First-principles data

Crystal  Space group  System  Theory  Remark  Result
bare monoclinic HfO2(001)  -  ordered monolayer of the sulfonic acid C8H18O3S (R-SO3H → RSO3* + H*, R = octyl, H* on a surface anion), 2.53 molecules per nm², 2 per cell  BEEF-vdW on rev-vdW-DF2 geometries  not checked against measurements; includes a rearrangement of the surface  reaction energy per molecule (from the uncoated surface and the gas, negative if favourable) -2.95 eV
*WO2Cl2 + *SiH3 → *WO2Cl + *SiH3Cl on Si-terminated tetragonal-phase WSi2(112)  -  -  rev-vdW-DF2  this method missed its lab check  activation barrier from the separately adsorbed reactants 1.15 eV
α-quartz SiO2(0001) with 9.7 nm⁻² geminal silanols, after F substitution of 3.5 nm⁻² OH  -  1.44 nm² cell  r2SCAN+rVV10  -  number of broken back bonds in the cell 0.0
one Mn atom on free-standing pristine graphene, at 6% biaxial tension  -  where it lands, in a periodic sheet of 72 atoms  r2SCAN+rVV10  -  work function (on the atom's side) 4.11 eV
P21/c monoclinic phase of Hf0.5Zr0.5O2 with Bi dopants at 12.5% of cation sites and charge-neutralizing O vacancies at 3.12% of sites  -  stress-free, one quasi-random Hf14Zr14Bi4O62 cell  DFT-LDA  -  mean static permittivity (at fixed strain) 20.3; lowest principal static permittivity (at fixed strain) 17.1; middle principal static permittivity (at fixed strain) 20.5; highest principal static permittivity (at fixed strain) 23.2
reaction Rh(acac)(CO)* → Rh(CO)* + acac* on Si-terminated MnP-type RhSi(011) (axes b < a < c)  -  acac: acetylacetonate  harmonic transition-state theory on RPBE//rev-vdW-DF2  -  log10 of the forward rate constant in s⁻¹ (200 °C) 3.5; log10 of the forward rate constant in s⁻¹ (300 °C) 5.1; log10 of the forward rate constant in s⁻¹ (400 °C) 6.2; log10 of the backward rate constant in s⁻¹ (300 °C, per site at unit coverages) 10.7
planar-constrained hexagonal h-AlN with 8.33% of the cations replaced by Zn and 8.33% by Zr  -  stress-free, one quasi-random Al40Zn4Zr4N48 cell  r2SCAN+rVV10  -  effective coordination number of Al 4.4; mean bond length of Al 1.948 Å; effective coordination number of Zn 4.7; mean bond length of Zn 2.077 Å; effective coordination number of Zr 4.8; mean bond length of Zr 2.086 Å
low-density amorphous InGaZnO4 (5.24 g/cm³)  -  O atom (bonded to 1 In and 2 Zn; 3.20 Å from the defect) at an O vacancy holding one H (charge -1; as H on metal; the missing O was bonded to 2 In and 2 Zn; nearest metals Zn at 2.1 Å, In at 2.2 Å, In at 2.3 Å, Zn at 2.3 Å and Ga at 3.4 Å)  HSE06 on r2SCAN geometries  such values missed their lab check; a learned potential made the glass; it may ionize in a larger cell; metals trap two of the electrons, and in HSE06 such forms are almost never as stable as charge +1  quadrupole coupling C_Q of ¹⁷O 4.68 MHz
appearance of S⁺ from gaseous IrS3 under electron impact (co-products: IrS2 + 2 e⁻)  -  -  B2GP-PLYP-D3(BJ)//ωB97X-D3(BJ)  not checked against measurements  thermochemical threshold energy at 0 K 14.14 eV
diamond cubic Si  Fd-3m  interstitial Nb, charge +1, spin 1, about C3v symmetry, nucleus: Si with 4 Si at 2.33 to 2.36 Å, 4.82 Å from the atom with the most spin, mean of 3 alike  hybrid DFT (HSE06)  sensitive to the k-mesh  net spin on the atom (in its Voronoi cell) 0.027 electrons; net s spin on the atom (in its PAW sphere) 0.004 electrons; net p spin on the atom (in its PAW sphere) 0.010 electrons; net d spin on the atom (in its PAW sphere) 0.002 electrons
3C-silicon carbide  F-43m, no. 216  point defect Cl_C, 3C polytype, charge +2, spin 1/2, about Td symmetry, nucleus: Si with 4 C at 1.87 to 1.90 Å, 3.13 Å from the atom with the most spin, mean of 12 alike  r2SCAN on HSE06 geometries  the cell is far too small for this state; the isotropic part lacks core polarization  isotropic ²⁹Si hyperfine coupling a -2.46 MHz; axial ²⁹Si hyperfine coupling b (A∥ = a + 2b) -0.78 MHz
gaseous PFCl⁺  -  singlet, cation of: chlorofluorophosphorus  ωB97X-D3(BJ)  -  P-F distance 1.524 Å; P-Cl distance 1.915 Å; Cl-P-F angle 104 degrees
the gas-phase dissociative ionization e⁻ + GeFCl3 → GeCl3 + F⁺ + 2 e⁻  -  -  r2SCAN-D4//ωB97X-D3(BJ)  not checked against measurements  thermochemical threshold energy at 0 K 22.51 eV
molybdenite (molybdenum disulphide)  P6_3/mmc, no. 194  point defect Cl_S, with the pure elements as reservoirs  hybrid DFT (HSE06)  not checked against measurements  formation energy with Fermi level in mid gap 1.17 eV; most stable charge with Fermi level in mid gap 1 e; formation energy with Fermi level at valence band top (charge +1) 0.44 eV; formation energy with Fermi level at valence band top (charge 0) 1.27 eV; formation energy with Fermi level at valence band top (charge -1) 2.71 eV
gas-phase ion-pair dissociation e⁻ + WSCl2 → WCl2⁺ + S⁻ + e⁻  -  -  r2SCAN-D4//ωB97X-D3(BJ)  not checked against measurements; a ground state's spin is unsure  thermochemical threshold energy at 0 K 11.52 eV
CuCl2(001)  -  reaction Cu(acac)2* → Cu vacancy + Cu(acac)2(g) at a top Cu atom (originally bonded to 4 Cl), 1.67 nm² cell  HSE06-D3(BJ)//r2SCAN+rVV10  not checked against measurements; a lower magnetic state may exist; a state is an ion pair, not a neutral adsorbed molecule; a state may be metastable; an electron also moves, which the equation doesn't show; its electronic state is in doubt  desorption energy of the etch product 0.69 eV
amorphous indium zinc oxide with an atomic In:Zn ratio of 1:2  -  O vacancy (charge +1; the missing O was bonded to 1 In and 3 Zn; nearest metals Zn at 1.9 Å, Zn at 2.5 Å, In at 2.5 Å, Zn at 2.7 Å and Zn at 3.0 Å)  LAK on r2SCAN geometries  not checked against measurements; a learned potential made the glass; this form is never the stable one in HSE06  standard deviation of the whole ESR pattern from In, Ga and H hyperfine splittings 174.3 mT; standard deviation of the whole ESR pattern from In, Ga and H hyperfine splittings (without the nucleus that adds most) 3.9 mT; participation ratio of the spin (as a share of a cell of about 160 atoms) 0.061
the gas-phase dissociation IrCl3⁻ → IrCl2 + Cl⁻  -  -  ωB97M-V//ωB97X-D3(BJ)  not checked against measurements; a ground state's spin is unsure  dissociation energy at 0 K 2.31 eV
amorphous Si3N4 film surface with NH2 and NH site densities of 4.3 and 4.3 nm⁻², respectively  -  reaction [C6H4N3]* + HfCl4 → Cl* + [C6H4N3]HfCl3 at a full inhibitor layer of benzotriazole (bound by benzotriazole + NH2* → C6H4N3* + NH3; 3.4 per nm²), 1.16 nm² cell, gas at 10 Pa  transition-state theory on HSE06-D3(BJ)//r2SCAN+rVV10  not checked against measurements; its edge-sharing tetrahedra may be unusually reactive; one patch of a glass that a learned potential made; the slab has a lower form; with estimated vibrations  Arrhenius activation energy of the reaction from the adsorbed state (250 °C) 1.79 eV; log10 of the rate constant of the reaction from the adsorbed state in s⁻¹ (250 °C) -6.5; log10 of the reverse rate constant in s⁻¹ (250 °C) -1.9; log10 of the reaction probability per collision (250 °C) -16.6
pair of neutral Se and Tl atoms in vacuum  -  lowest electronic state found, relative to the separate atoms  scalar-relativistic MP2  not checked against measurements; lacks spin-orbit coupling, which matters here  interaction energy (1.8 Å apart) 4.215 eV; interaction energy (2 Å apart) -0.272 eV; interaction energy (2.2 Å apart) -2.013 eV
wurtzite GaN  P63mc  Al on Ga's site, neutral, 1e20 defects/cm³, averaged over directions  PBEsol (partly with r2SCAN force constants) + T-matrix and Boltzmann transport  the same calculation in r2SCAN missed its lab check  reduction of the lattice thermal conductivity at 300 K 27 %; added thermal resistivity at 300 K 1.6 m K/kW
amorphous In-Ga-Zn oxide (In:Ga:Zn = 1:1:2)  -  O atom (bonded to 2 In and 2 Zn; 3.49 Å from the defect) at interstitial H (charge -1; as H on metal; nearest metals Zn at 1.7 Å, Zn at 1.8 Å, Ga at 2.2 Å, Zn at 2.9 Å and Zn at 3.1 Å)  LAK on r2SCAN geometries  such values missed their lab check; a learned potential made the glass; usually not the lowest form at this charge; includes a lasting rearrangement of the glass; the sign means little, as η is near 1  quadrupole coupling C_Q of ¹⁷O 2.66 MHz
gaseous GeF4(NCMe)⁻  -  doublet, in loosely held pieces, anion of: (acetonitrile)tetrafluorogermanium  ωB97X-D3(BJ)  -  zero-point energy 1.477 eV
bare Cu(111)  -  ordered monolayer of the thiol C12H26S (R-SH → RS* + ½ H2, R = dodecyl)  rev-vdW-DF2  this kind of calculation missed its lab check; without the metal adatoms that real thiolates bind  packing density with the lowest energy per molecule (out of 3.64, 4.55 and 5.21) 3.64 molecules/nm²
TiN (titanium mononitride)  Fm-3m, no. 225  point defect Cu_Ti  DFT (r2SCAN)  -  Bader charge of Cu 0.77 e; magnetic moment of Cu 0.0 μB; relaxation volume 0.3 Å³; shortest Cu-N distance 2.17 Å
gaseous RuH2(PF3)2⁺  -  doublet, rearranged, cation of: dihydridobis(trifluorophosphine)ruthenium  ωB97X-D3(BJ)  -  zero-point energy 1.011 eV
tetragonal (P42/nmc) HfO2 with Ce on 6.25% of the cation sites  -  clamped to the polar phase's (001) plane at -2% biaxial strain, in its own lowest orientation, one quasi-random Hf30Ce2O64 cell  r2SCAN+rVV10  -  effective coordination number of Ce 7.5; mean bond length of Ce 2.287 Å; effective coordination number of Hf 6.6; mean bond length of Hf 2.134 Å; effective coordination number of O 3.3; mean bond length of O 2.143 Å
the gas-phase dissociation GeCl(NH2)2 → Ge(NH2)2 + Cl  -  -  r2SCAN-D4//ωB97X-D3(BJ)  not checked against measurements  bond dissociation energy at 0 K 2.22 eV
amorphous SiBCN with 8 at.% H (Si28B24N54C8H10 model)  -  reaction Si-N + H2 → Si-H + H-N of one molecule with one Si-N bond, at one 1.75 Å bond picked as typical, with the attacked Si bonded to 4 N, and the leaving N to 1 B and 2 Si at angles of 109° and 129° to the bond  PBE0-D3(BJ) on r2SCAN+rVV10 geometries  the glass is a bond-switching model; this glass's gap and easiest reactions may be those of defects  theoretical gap of the cell at Γ (before the molecule comes) 4.30 eV; theoretical gap of the cell at Γ (with the molecule beside it, before it reacts) 4.32 eV
bixbyite In2O3  Ia-3  Zn on In's site, charge 0, spin 1/2, on the In site with 6 O at a mean 2.19 Å, about C2 symmetry, nucleus: Zn with 6 O at 2.10 to 2.20 Å, part of the defect, 2.1 Å from the atom with the most spin  PBEsol on HSE06 geometries  a lower, rearranged state exists; the isotropic part lacks core polarization  isotropic ⁶⁷Zn hyperfine coupling a -29.8 MHz; axial ⁶⁷Zn hyperfine coupling b (A∥ = a + 2b) -6.79 MHz
amorphous indium gallium oxide with an atomic In:Ga ratio of 1:5  -  Ga atom (neighbours O at 1.81, 1.86, 1.88 and 1.89 Å; nearest metal Ga at 3.04 Å; 4.7 Å from the defect) at an O vacancy (charge +1; the missing O was bonded to 3 Ga; nearest metals Ga at 1.5 Å, Ga at 2.4 Å, Ga at 2.7 Å, Ga at 2.8 Å and Ga at 3.1 Å)  DFT (r2SCAN)  a learned potential made the glass; it may ionize in a larger cell; this form is never the stable one in HSE06  net s spin on the atom (in its PAW sphere) 0.011 electrons; net p spin on the atom (in its PAW sphere) 0.006 electrons; net d spin on the atom (in its PAW sphere) 0.000 electrons
pair of neutral H and Zn atoms in vacuum  -  lowest electronic state found, head-on collision, by centre-of-mass energy  scalar-relativistic LDA  not checked against measurements  distance of closest approach (at 1000 eV) 0.1608 Å; distance of closest approach (at 3000 eV) 0.0813 Å